Simulation summary

Formula	Space group	Case	Theory	Result
ZnSc2SiO6	P21/c	neutral silicon antisite on the zinc site (SiZn), 40-atom simulation cell	optB88-vdW	net spin moment of the cell 2 μB; largest spin moment on one atom 0.244 μB
AsSbBrCl2I3	-	ultrathin sheet	DFT (r2SCAN)	energy of mixing from AsSbCl3I3 and AsSbBr3I3 as such sheets 0.961 meV/atom